the aqueous cleavage of the Ge-Si bond of Ge(SiH3)(OH)2-SiH3 (a cluster model of SiGe) by HF2⁻, 6 further explicit waters, etchant at 1 mol/L, associative path by ωB97M-V/SMD//B3LYP-D4 (remark: this method missed its lab check; no saddle was found, so a constrained structure stands in for it) -> electronic energy of the Ge–F bond-forming first transition state with respect to the separated reactants 8.9 kJ mol⁻¹
polar o-HfO2 with 6.25% of the cations replaced by Ca and 3.12% of the O sites left vacant as compensation, (001) film, -2% biaxial strain, Hf30Ca2O62 SQS cell, homogeneous polarization switching with polar and spacer layers interchanged by r²SCAN+rVV10 (remark: not checked against measurements) -> ferroelectric switching energy barrier 77.5 meV per formula unit, reaction energy of polarization switching, E_final − E_initial, without dopant rearrangement 55.3 meV per formula unit, P_s = ΔP/2 along the c axis 51.9 μC cm⁻²
m-phase HfO2(001) on an amorphous SiO2 layer, O vacancy (charge +2; 6.2 Å into the amorphous SiO2 from the interface; nearest its centre are Si at 2.1 Å, O at 2.3 Å and O at 2.5 Å) in a stack by PBEsol on HSE06 geometries (remark: atoms' shifts narrowly missed their lab check; one small model of the interface; includes a wider rearrangement of the stack; atoms move off their sites) -> defect-induced ΔE_B(O 1s) (initial state, one atom 2.8 Å from the defect center, 2nd highest of 3 distinct values there) 1.05 eV, defect-induced O 1s BE shift without final-state effects (one atom 2.8 Å from the defect center, maximum signed value of the 3 site types there) 2.14 eV, defect-induced O 1s core-level binding-energy shift without final-state effects, for an individual atom 3.0 Å from the defect centre 0.91 eV, defect-induced initial-state Si 2p binding-energy shift for one atom 3.2 Å from the defect center (lower-valued of 2 site types at that distance) 0.75 eV, initial-state Si 2p core-level shift (CLS) in binding energy due to the defect for a single atom at 3.2 Å from its centre (higher in value of 2 inequivalent sites there) 1.32 eV, defect-induced Si 2p core-level binding-energy shift without final-state effects, for an individual atom 3.6 Å from the defect centre 1.05 eV
β-Si3N4(0001) slab with 6.0 NH2 and 6.0 NH surface sites per nm², reaction N-ZrCl(NH2)2* + NH3 → N-Zr(NH2)3* + HCl (co-reactant's ligand exchange; following N-H* + ZrCl4 → N-ZrCl3* + HCl and then N-ZrCl3* + NH3 → N-ZrCl2(NH2)* + HCl and then N-ZrCl2(NH2)* + NH3 → N-ZrCl(NH2)2* + HCl; the grafted Zr is bonded to one N and three NH2 of the surface), 1.50 nm² supercell by r²SCAN+rVV10 -> length of the newly formed Zr–N bond in the product 2.14 Å
MoP (space group P-6m2), Fe migration by the vacancy mechanism, on Mo's site, paired with a vacancy of Mo by r²SCAN -> QTAIM (Bader) net atomic charge of Fe at the saddle point 0.52 e, m_Fe at the TS 2.12 μ_B, relaxation volume ΔV_rel at the transition state 0.1 Å^3, shortest Fe-P interatomic distance at the saddle point 2.32 Å, shortest Fe-Mo interatomic distance at the saddle point 2.58 Å
clean anatase TiO2(101), reaction NH3 → NH2* + H* (dissociative adsorption), 1.16 nm² supercell by r²SCAN+rVV10 -> saddle-point distance R(H···O) of the bond formed in the reaction 1.05 Å, saddle-point distance R(N···Ti) of the bond formed in the reaction 2.02 Å, TS bond length of the scissile H-N bond 1.73 Å
SiF3CH3(ads) → SiF2CH3(ads) + F(ads) on Si-terminated Mo5Si3(110) by rev-vdW-DF2 (remark: not checked against measurements) -> energy of reaction with all species adsorbed separately -0.16 eV
amorphous oxide with a metal composition of In:Ga:Zn = 10:1:1, In atom (bonded to 5 O; 3.80 Å from the defect) at interstitial H (charge -1; as a hydroxyl; nearest metals Ga at 2.4 Å, In at 2.6 Å, In at 2.7 Å, In at 2.7 Å and In at 3.2 Å) by LAK on r²SCAN geometries (remark: such values missed their lab check, which had only other elements; a learned potential made the glass; metals trap two of the electrons, and in HSE06 such forms are almost never as stable as charge +1; includes a lasting rearrangement of the glass; the sign means little, as η is near 1) -> ¹¹⁵In nuclear quadrupole coupling constant (C_Q) 200 MHz
C on Si's site with added H near the interface of SiO2 on the polar faces of 4H-SiC, 3.8 Å into the 4H-SiC from interface 2, the C face, (000-1), of 4H-SiC against SiO2 by HSE06 (remark: one site in one model) -> net spin magnetic moment in charge state -1 0.00 μ_B
a shorted capacitor of wurtzite Al0.86Sc0.14N (0001) between N-ended WN(0001) electrodes, 8 cation planes thick, ordered alloy with zigzag chains of the rarer cation, NiAs-type WN strained to fit the film, abrupt single-domain model by PBEsol on r²SCAN+rVV10 geometries (remark: not checked against measurements; an electrode reconstructed) -> E_⊥ in the film (normal to the film plane, negative if opposing P) 1.6 MV/cm
(101) surface of α-cristobalite SiO2 with 4.9 Q³ silanols/nm², band of the O-H stretch of hydrogen-bonded OH bonded to Hf and Si (one mode per cell) at the reacting site before the step O-HfCl3* + Me2NNH2 → O-HfCl2(NHNMe2)* + HCl (earlier: HfCl4 binds at O-H and loses Cl as HCl), cell area 1.6 nm² by rev-vdW-DF2 (remark: such values missed their lab check in r2SCAN+rVV10) -> ν̃_harm 3392 cm-1
clean Si(001)-2×1, strained by −1.5% in its plane, neutral As atom on Si's site, 2.29 nm² supercell by rev-vdW-DF2//r²SCAN+rVV10 (remark: r2SCAN+rVV10 missed its lab check; a carrier lies partly on the slab's underside; may include the trapping of the dopant's carrier) -> segregation energy from the ninth atomic layer to the top atomic layer (negative if favourable) -1.21 eV, second-layer segregation energy relative to the ninth layer, negative if favourable -0.28 eV, energy to move the atom from the ninth to the third atomic layer in the trough between dimer rows, negative if favourable -0.09 eV, segregation energy from the ninth atomic layer to the third atomic layer (under a dimer row), negative if favorable -0.29 eV, E_seg(9→4, between dimer rows), negative if favourable -0.13 eV, segregation energy L9 → L4 (under a dimer row), negative if segregation is favoured -0.34 eV